Computed values

Calculations on the (100) Mg3CdV4F16 surface (Imm2) with r2SCAN+U yield an ionisation energy of 4.43 eV. Calculations on the (20-21) Ca27HgC27Se8 surface (P-6m2) with DFT (r2SCAN) yield an E_surf of 0.80 J/m^2. Calculations on InSb2Se3S3 (P-31m) with r2SCAN+rVV10 yield a net magnetization of 0.00 μB per atom. With DFT (r2SCAN), we obtain for Rb3AlO3 (P21/c) a bulk elastic modulus of 33 GPa. Calculations on AcAu2 (P6/mmm) with r2SCAN+rVV10 yield a net magnetization of 0.00 μB per atom. With DFT (r2SCAN), we obtain for Gd3Be2AlO8 (P21/c) a bulk elastic modulus of 172 GPa. Calculations on Cu7Sn6Bi2 (P-3m1) with DFT (r2SCAN) yield a net magnetization of 0.00 μB per atom. Calculations on K5Mo4SbO16 (C2/c) with DFT (r2SCAN) yield an enthalpy of formation of -2.17 eV/atom. Calculations on Rb13Ag2P5 (Cmcm) with hybrid DFT (HSE06) yield a theoretical smallest direct gap of 0.99 eV and a theoretical Eg (with SOC) of 0.75 eV. Calculations on CaSn(SO4)3 (R3c) with r2SCANh yield an enthalpy of formation of -1.80 eV/atom. Calculations on Cu(NH3)2Br (C2/c) with r2SCAN+rVV10 yield an enthalpy of formation of -0.44 eV/atom. With DFT (r2SCAN), we obtain for the (201) TiNbN2 surface (C2/m) an E_surf of 2.01 J/m^2. With DFT (r2SCAN), we obtain for the (001) BaMgSn surface (P4/nmm) a work function Φ of 1.74 eV. Calculations on Li2HgCl4 (Fd-3m) with DFT (r2SCAN) yield an enthalpy of formation of -1.50 eV/atom. With DFT (r2SCAN), we obtain for CsTi3O3 (C2/m) a crystallographic density Dx of 3.16 g/cm3, a ΔE vs. competing phases of 110 meV per atom, a crystal binding energy relative to isolated atoms of 5.62 eV/atom and an electronic density of states at the Fermi level N(EF) of 0.51 per eV per atom. Calculations on Y2PdSn6 (Cmmm) with DFT (r2SCAN) yield an enthalpy of formation of -0.55 eV/atom.